## MgGa2 (Pbam)
r2SCAN meta-GGA results
states at the Fermi level per eV per atom of its element (Ga 4s): 0.072
states at the Fermi level per eV per atom of its element (Ga 4p): 0.26